DFT results

formula, symmetry, functional, electron band mass [m0]
zinc-blende manganese(II) selenide, F4̄3m, r²SCAN+rVV10, 1.21